Computed values

| crystal | case | method | remark | result |
|---|---|---|---|---|
| amorphous HfO2 surface at a coverage of 6.7 OH per nm² | N atom (in C6H18HfN3; bonded to 2 C and Hf; accepting an H bond from O; one of 2 alike) of the adsorbed product of the step O-H* + Hf(NMe2)4 → O-Hf(NMe2)3* + HNMe2, surface coverage 0.84 nm⁻² | r²SCAN+rVV10 | one small patch, and a learned potential made the glass; the product may have lower forms | smallest bond length d(N–C) 1.45 Å; N-C bond length (max) 1.46 Å; bond distance R(N–Hf) 2.15 Å; H···A distance as acceptor A in O–H···A 1.73 Å; Δz above the uppermost heavy atom of the adsorbate-free surface 0.7 Å |
| amorphous SiO2 with 4.1 OH per nm² | N atom (in a molecule with no bond to the surface; bonded to 2 C and Si; accepting an H bond from O; one of 2 alike) of intact adsorbed SiH(NMe2)3, coverage 0.69 per nm² | r²SCAN+rVV10 | one small patch, and a learned potential made the glass; the surface is metastable, as it has a lower form | smallest bond length d(N–C) 1.46 Å; N-C bond length (max) 1.47 Å; bond distance R(N–Si) 1.75 Å; H···A distance as acceptor A in O–H···A 1.76 Å; Δz above the uppermost heavy atom of the adsorbate-free surface 0.5 Å |